## amorphous InGaZnO4 of low density (4.75 g/cm³), In atom (bonded to 5 O; 3.83 Å from the defect) at an O vacancy holding two H (charge +2; as one H on metal and a hydroxyl; the missing O was bonded to 1 In and 3 Zn; nearest metals Zn at 1.9 Å, In at 1.9 Å, Zn at 2.0 Å, Zn at 3.1 Å and Zn at 3.2 Å)
r²SCAN results
remark: such values missed their lab check, which had only other elements; a learned potential made the glass
quadrupole coupling C_Q of ¹¹⁵In: -97 MHz
field-gradient asymmetry η: 0.65